Calculated properties

CoNi2Zn [P4/mmm]
functional: GGA-PBEsol
lowest optical phonon at the zone centre (negative if imaginary): 168.4 cm⁻¹

MgPbS₃SeSn₂ [#8]
functional: PET-OMat-S (machine-learned potential)
lowest optical phonon at the zone centre (negative if imaginary): 45.11 cm⁻¹

BeO2 [Pa-3]
functional: GGA-PBEsol
lowest optical phonon at the zone centre (negative if imaginary): 375.0 cm⁻¹
mean electronic relative permittivity: 3.839
long-wavelength refractive index (mean over directions): 1.959
birefringence (extraordinary less ordinary index): 0.000

CaCu₆LaY [#191]
functional: r2SCAN meta-GGA
lowest optical phonon at the zone centre (negative if imaginary): 48.74 cm⁻¹

AgAl₃Cu₂Pt₃ [#25]
functional: MACE-MPA-0 (machine-learned potential)
lowest optical phonon at the zone centre (negative if imaginary): -162.0 cm⁻¹

Zr2Nb3Cr [R-3m]
functional: PET-OMat-S (machine-learned potential)
lowest optical phonon at the zone centre (negative if imaginary): 119.8 cm⁻¹

ScMnRh2 [P4/mmm]
functional: PET-OMat-S (machine-learned potential)
lowest optical phonon at the zone centre (negative if imaginary): 117.3 cm⁻¹

ordered NaAlAs₀.₇₅P₀.₂₅ [#1]
functional: PET-OMAD-S (machine-learned potential)
lowest optical phonon at the zone centre (negative if imaginary): 55.85 cm⁻¹

Sb3AlN2As2 [P3m1]
functional: GGA-PBEsol
lowest optical phonon at the zone centre (negative if imaginary): 12.99 cm⁻¹

orthorhombic perovskite barium titanate
functional: r2SCAN meta-GGA
lowest optical phonon at the zone centre (negative if imaginary): -73.40 cm⁻¹
mean electronic relative permittivity: 5.294
long-wavelength refractive index (mean over directions): 2.301
observed: refractive index = 2.395 (orthorhombic, at 589 nm, least principal value); BaTiO3 (P4mm): electronic permittivity = 5.76 (square of refractive index)

AlB₄P₄Sb [#44]
functional: MACE-MPA-0 (machine-learned potential)
lowest optical phonon at the zone centre (negative if imaginary): 85.64 cm⁻¹

Hg₄S₂Se₄SnZn [#8]
functional: PET-OMat-S (machine-learned potential)
lowest optical phonon at the zone centre (negative if imaginary): 20.56 cm⁻¹

Cu₂HgSiTe₄ [#31]
functional: SevenNet-l3i5 (machine-learned potential)
lowest optical phonon at the zone centre (negative if imaginary): 27.25 cm⁻¹

Mo₃W₄ [#139]
functional: PET-MAD-S 1.6 (machine-learned potential)
lowest optical phonon at the zone centre (negative if imaginary): 70.60 cm⁻¹

ordered KCd₀.₅Zn₀.₅F₃ [#225]
functional: PET-MAD-S 1.6 (machine-learned potential)
lowest optical phonon at the zone centre (negative if imaginary): -69.58 cm⁻¹

Pt2Al3 [P-3m1], +1.2% uniaxial strain along [0001]
functional: r2SCAN meta-GGA
lowest optical phonon at the zone centre (negative if imaginary): 111.6 cm⁻¹